OFR2 run on ScHfSn in P4/nmm finished: calculated bandgap energy = 0.00 eV
MACE-MPA-0 (machine-learned potential) run on L12 TiRh3, Al atom occupying a Ti lattice site, 1 out of 8 finished: ΔE_sub = 0.52 eV